GdMn2O5Ra in P4/mmm, #123 by r2SCAN+U => total DOS at the Fermi energy calculated with SOC 0.09 per eV per atom
AlPd2Sr2 in Fdd2, #43 by r²SCAN => K_0 54 GPa
AuNb2Sn in I4/mmm, #139 by r²SCAN => real part of the dielectric constant at a wavelength of 633 nm 3.3, ε″(633 nm) 20
Bi3SbTe6 in R-3m, #166 by r2SCAN+rVV10 => ratio of bulk to shear moduli (K/G) 1.59, longitudinal sound velocity 2.74 km s⁻¹, shear wave velocity 1.61 km s⁻¹, mean sound speed 1.78 km s⁻¹, Debye temperature θ_D 163 K, minimum lattice thermal conductivity 0.31 W/mK